Formula; Theory; Result
loss of one H atom from adsorbed CH3CHCH2 to the Ru(0001) surface, leaving CH3CHCH* and H*; rev-vdW-DF2; "d(C–H) at the transition state for the bond being cleaved 1.56 Å; magnitude of the imaginary frequency at the transition state in the rigid-slab approximation 812 1/cm; net atomic Bader charges summed over the adsorbate in the transition state -0.37 e; ZPE correction to Ea,fwd -0.13 eV"
loss of one H atom from adsorbed CHCHCHCHCHO to the Rh(111) surface, leaving CHCHCHCHCO* and H*; rev-vdW-DF2; "d(C–H) at the transition state for the bond being cleaved 1.49 Å; magnitude of the imaginary frequency at the transition state in the rigid-slab approximation 657 1/cm; net atomic Bader charges summed over the adsorbate in the transition state -0.61 e; ZPE correction to Ea,fwd -0.15 eV"
the reaction Mo((CH3)3CN)2(N(CH3)2)2* + O* → Mo((CH3)3CN)2(CH3NCH2)(N(CH3)2)* + OH* on Mo(111); rev-vdW-DF2; "d(C–H) at the transition state for the bond being cleaved 1.43 Å; d(H–O) at the transition state for the incipient bond 1.28 Å; magnitude of the imaginary frequency at the transition state in the rigid-slab approximation 1385 1/cm; net atomic Bader charges summed over the adsorbate in the transition state -2.89 e; ZPE correction to Ea,fwd -0.11 eV"
CH(a) → C(a) + H(a) over the Ni/Si-terminated NiSi(111) facet; rev-vdW-DF2; "d(C–H) at the transition state for the bond being cleaved 1.73 Å; magnitude of the imaginary frequency at the transition state in the rigid-slab approximation 1031 1/cm; net atomic Bader charges summed over the adsorbate in the transition state -1.97 e; ZPE correction to Ea,fwd -0.15 eV"
the reaction CH3CH2CH3* → CH3CH2CH2* + H* on Co(0001); rev-vdW-DF2; "d(C–H) at the transition state for the bond being cleaved 1.63 Å; magnitude of the imaginary frequency at the transition state in the rigid-slab approximation 872 1/cm; net atomic Bader charges summed over the adsorbate in the transition state -0.21 e; ZPE correction to Ea,fwd -0.16 eV"